Computed values

## LaZn2GeN (space group Cmcm)
DFT (PBEsol) results
atomic volume: 16 Å³/atom

## Co5Se8(001) (space group F-43m), thickness t = 4.8 Å
r2SCAN meta-GGA results
electron work function: 5.1 eV